Crystal & System & Method & Remark & Calculated band gap (at the transition state) [eV] \\
\hline
polar Pca2₁ phase of ZrO$_2$ with 6.25 cat.% Er and compensating vacancies on 1.56% of O sites & -2% biaxially strained (111) film, disorder represented by a single Zr$_{30}$Er$_2$O$_{63}$ SQS, concerted polarization flip, polar and spacer layers exchanging roles & HSE06 on r2SCAN+rVV10 geometries & 4f levels left out & 5.08 \\